First-principles data

## Au2ScBO4 in I-4, on the lattice of Ag2ScBO4
DFT-r2SCAN results
mean NN distance: 1.763 angstrom
mean bond length between the Au site and its 4 nearest neighbours: 2.388 angstrom

## Ca2WO5 in C2
DFT-PBEsol results
arithmetic mean of the Voigt and Reuss shear moduli: 31.15 GPa
Hill-averaged Young's modulus: 83.45 GPa
Poisson's ratio νH in the Hill approximation: 0.340
speed of sound (longitudinal, polycrystalline): 5.158 km s⁻¹
polycrystalline shear wave velocity: 2.541 km s⁻¹

## LaAgMoWO8 in I-4
DFT-r2SCAN results
highest zone-center phonon frequency of the computed cell: 928.2 cm-1
mixing energy relative to LaAgMo2O8 and LaAgW2O8 in the I-4 structure: -1.465 meV/atom

## MgZnGe2O6 in C2/c
DFT (LDA) results
remark: doubtful: it includes the strain energy of another functional's geometry
formation energy per atom: -2.13 eV per atom

## MoTaS2Se2 in P-6m2
DFT-PBEsol results
density of electronic states g(E) within roughly 0.2 eV on either side of the Fermi level: 0.504 states/eV per atom

## Sr2SeI2 in P-3m1, on the lattice of Sr2TeI2
DD-PBE0 results
theoretical minimum direct band gap: 5.039 eV

## CaCu2SiTe4 in I-42m
r2SCAN+D3(BJ)-ATM results
formation energy per atom: -0.46 eV per atom

## Ti5Sn in Cmmm
DFT-r2SCAN results
volumetric mass density: 5.569 g/cc
mean NN distance: 2.847 angstrom
lattice constant a: 4.058 angstrom
lattice parameter b: 13.18 angstrom
cell length c: 3.993 angstrom
avg. 1NN shell distance (Ti site): 3.055 angstrom

## CsRbH4N2 in Pm, -3% biaxial strain in the (001) plane
DFT-r2SCAN results
remark: without LO-TO splitting
highest phonon wavenumber at q = 0 (without LO–TO splitting): 3440 cm-1

## Cu2MnZrTe4 in Fmm2
SevenNet-0 (machine-learned potential) results
θD^el: 154.3 K

## Mg2Cd3ZnO6 in C2
r2SCAN+D3(BJ) results
remark: doubtful
harmonic average of the effective mass of holes over crystal directions: 1.414 m_e

## LiNbO3-type ZnSnO3 in R3c, (11-20) biaxial strain, ε = +1%
DFT-HSE06 results
theoretical minimum direct band gap: 3.004 eV
measured: unstrained ZnSnO3 (R3c): band gap 3.4 eV